Calculated properties

KLaSi4 (#47), +3% biaxial strain in the (100) plane by r²SCAN -> density of states within about 0.2 eV of the Fermi energy 0.354 states/eV per atom